DFT results

amorphous Al2O3 surface bearing 7.2 OH groups per nm², reaction O-H* + HfCl4 → O-HfCl3* + HCl at a full inhibitor layer of butylphosphonic acid (bound by BuPO3H2 + OH* → PC4H10O3* + H2O; 5.4 per nm²), 1.11 nm² cell, gas at 10 Pa
functional: transition-state theory on rev-vdW-DF2//r2SCAN+rVV10
remark: not checked against measurements; from a constrained structure, not a true saddle; one patch of a glass that a learned potential made; the final products' energy is unknown; the reference layer relaxed to a lower form; the slab has a lower form; with estimated vibrations
log10(net TOF / s⁻¹) at 150 °C, without competing reactions: -76.9
log10(net TOF / s⁻¹) at 250 °C, without competing reactions: -62.2
log10(net TOF / s⁻¹) at 350 °C, without competing reactions: -52.2

amorphous Si3N4 with 4.3 NH2 and 4.3 NH per nm², reaction [C5H7O2]* + HfCl4 → Cl* + [C5H7O2]HfCl3 at a full inhibitor layer of acetylacetone (enol) (bound by Hacac + NH2* → C5H7O2* + NH3; 3.4 per nm²), 1.16 nm² cell, gas at 10 Pa
functional: transition-state theory on r2SCAN+rVV10
remark: not checked against measurements; its edge-sharing tetrahedra may be unusually reactive; one patch of a glass that a learned potential made; the slab has a lower form; with estimated vibrations
log10(net TOF / s⁻¹) at 150 °C, without competing reactions: -25.6
log10(net TOF / s⁻¹) at 250 °C, without competing reactions: -18.8
log10(net TOF / s⁻¹) at 350 °C, without competing reactions: -16.0

amorphous SiO2 surface bearing 4.1 OH groups per nm², reaction [C2F3O2]* + MoO2Cl2 → Cl* + [C2F3O2]MoO2Cl at a full inhibitor layer of CF3COOH (bound by CF3COOH + OH* → C2O2F3* + H2O; 3.4 per nm²), less one molecule per cell,, 1.45 nm² cell, gas at 10 Pa
functional: transition-state theory on ωB97M-V//r2SCAN+rVV10
remark: not checked against measurements; an unconfirmed saddle; one patch of a glass that a learned potential made; the slab has a lower form; with estimated vibrations
log10(net TOF / s⁻¹) at 250 °C, without competing reactions: -8.9
log10(net TOF / s⁻¹) at 400 °C, without competing reactions: -7.2
log10(net TOF / s⁻¹) at 550 °C, without competing reactions: -6.0

bare Cu(111), reaction MoCl5 → MoCl4* + Cl* at a full inhibitor layer of acetic acid (bound by AcOH → C2H3O2* + ½ H2; 6.7 per nm²), 1.48 nm² cell, gas at 10 Pa
functional: transition-state theory on r2SCAN+rVV10
remark: not checked against measurements; the adsorbed precursor is ionized, so this holds only at about one per cell; the inhibitors move aside, over an unknown barrier; the product can fall back, so it assumes a further step that takes 1 s; with estimated vibrations
log10(net TOF / s⁻¹) at 250 °C, without competing reactions: -0.8
log10(net TOF / s⁻¹) at 400 °C, without competing reactions: -3.5
log10(net TOF / s⁻¹) at 550 °C, without competing reactions: -5.3

amorphous HfO2 with 6.7 OH per nm², reaction O-H* + HfCl4 → O-HfCl3* + HCl at a full inhibitor layer of bis(dimethylamino)dimethylsilane (bound by SiMe2(NMe2)2 + H* → SiC4H12N* + C2H7N; 1.7 per nm²), 1.19 nm² cell, gas at 10 Pa
functional: transition-state theory on rev-vdW-DF2//r2SCAN+rVV10
remark: not checked against measurements; one patch of a glass that a learned potential made; other bonds change too; with estimated vibrations
log10(net TOF / s⁻¹) at 150 °C, without competing reactions: -4.0
log10(net TOF / s⁻¹) at 250 °C, without competing reactions: -0.7
log10(net TOF / s⁻¹) at 350 °C, without competing reactions: 1.3

pristine TiN(100), reaction Ru(tmm)(CO)3 → Ru(tmm)(CO)2* + CO* (Ru(tmm)(CO)3 = tricarbonyl(trimethylenemethane)ruthenium) at a full inhibitor layer of thiophene (bound by thiophene → C4H3S* + ½ H2; 3.9 per nm²), 1.78 nm² cell, gas at 10 Pa
functional: transition-state theory on r2SCAN+rVV10
remark: not checked against measurements; from a constrained structure, not a true saddle; its electronic state is in doubt; other bonds change too; the product can fall back, so it assumes a further step that takes 1 s; the top may be a constrained point on the way into the layer; with estimated vibrations
log10(net TOF / s⁻¹) at 150 °C, without competing reactions: -22.7
log10(net TOF / s⁻¹) at 250 °C, without competing reactions: -21.0
log10(net TOF / s⁻¹) at 350 °C, without competing reactions: -19.8

bare Ru(0001) surface, reaction RuCpEt(CO)2 → Ru(C5H5)Et(CO)* + CO* (RuCpEt(CO)2 = dicarbonyl(cyclopentadienyl)(ethyl)ruthenium) at a full inhibitor layer of (dimethylamino)trimethylsilane (bound by SiMe3(NMe2) → SiC5H14N* + ½ H2; 1.9 per nm²), 1.57 nm² cell, gas at 10 Pa
functional: transition-state theory on r2SCAN+rVV10
remark: not checked against measurements; from a constrained structure, not a true saddle; the inhibitors move aside, over an unknown barrier; the top may be a constrained point on the way into the layer; with estimated vibrations
log10(net TOF / s⁻¹) at 150 °C, without competing reactions: -1.9
log10(net TOF / s⁻¹) at 250 °C, without competing reactions: -2.0
log10(net TOF / s⁻¹) at 350 °C, without competing reactions: -1.9

H–Si(110) (every top-layer Si singly H-terminated), reaction BuSH → SBu* + H* (by S-H scission, opening one of the surface's Si-Si bonds; BuSH = butanethiol), 1.25 nm² cell, gas at 10 Pa
functional: transition-state theory on r2SCAN+rVV10
remark: this method missed its lab check on sticking probabilities; the product can fall back, so it assumes a further step that takes 1 s
log10(net TOF / s⁻¹) at 150 °C, without competing reactions: -17.1
log10(net TOF / s⁻¹) at 250 °C, without competing reactions: -14.0
log10(net TOF / s⁻¹) at 350 °C, without competing reactions: -12.1
log10(net TOF / s⁻¹) at 450 °C, without competing reactions: -11.9

bare W(110) surface, reaction Mo(CO)6 → Mo(CO)5* + CO* at a full inhibitor layer of 1-hexyne (bound by BuCCH → C6H9* + ½ H2; 5.4 per nm²), less one molecule per cell,, 1.48 nm² cell, gas at 10 Pa
functional: transition-state theory on r2SCAN+rVV10
remark: not checked against measurements; a structure isn't fully relaxed; an upper limit; from a constrained structure, not a true saddle; its electronic state is in doubt; other bonds change too; the final products' energy is unknown; the top may be a constrained point on the way into the layer; the true top may be higher; with estimated vibrations
log10(net TOF / s⁻¹) at 150 °C, without competing reactions: -18.9
log10(net TOF / s⁻¹) at 250 °C, without competing reactions: -15.8
log10(net TOF / s⁻¹) at 350 °C, without competing reactions: -13.7

bare Mo(110) surface, reaction [C6H5N]H* + MoCl5 → [C6H5N]MoCl4* + HCl at a full inhibitor layer of aniline (bound by aniline → C6H6N* + ½ H2; 2.6 per nm²), 1.54 nm² cell, gas at 10 Pa
functional: transition-state theory on rev-vdW-DF2//r2SCAN+rVV10
remark: not checked against measurements; each molecule is taken to wait as the bound ion; the adsorbed precursor is ionized, so this holds only at about one per cell; with estimated vibrations
log10(net TOF / s⁻¹) at 250 °C, without competing reactions: -2.4
log10(net TOF / s⁻¹) at 400 °C, without competing reactions: 0.5
log10(net TOF / s⁻¹) at 550 °C, without competing reactions: 0.4

amorphous Ta2O5 surface bearing 4.7 OH groups per nm², reaction MoOF4 → MoOF3* + F*, 1.27 nm² cell, gas at 10 Pa
functional: transition-state theory on ωB97M-V//r2SCAN+rVV10
remark: r2SCAN+rVV10 missed its lab check on sticking probabilities; includes a surface proton's move; one patch of a glass that a learned potential made; the product can fall back, so it assumes a further step that takes 1 s; the slab has a lower form; with estimated vibrations
log10(net TOF / s⁻¹) at 150 °C, without competing reactions: -3.9
log10(net TOF / s⁻¹) at 250 °C, without competing reactions: -3.1
log10(net TOF / s⁻¹) at 350 °C, without competing reactions: -3.6
log10(net TOF / s⁻¹) at 450 °C, without competing reactions: -4.9

amorphous MoO3 with 4.1 OH/nm² (model of the native oxide on Mo), reaction C2H5O* → C2H4 + OH* at a full inhibitor layer of ethanol (bound by EtOH + OH* → C2H5O* + H2O; 3.4 per nm²), 1.46 nm² cell
functional: transition-state theory on HSE06-D3(BJ)//r2SCAN+rVV10
remark: r2SCAN+rVV10 missed its lab check on layers' densities and losses; from a constrained structure, not a true saddle; one patch of a glass that a learned potential made; the loss may only thin the layer; with estimated vibrations
log10(net TOF / s⁻¹) at 150 °C, without competing reactions: -5.8
log10(net TOF / s⁻¹) at 250 °C, without competing reactions: -2.1
log10(net TOF / s⁻¹) at 350 °C, without competing reactions: 0.4
log10(net TOF / s⁻¹) at 450 °C, without competing reactions: 2.2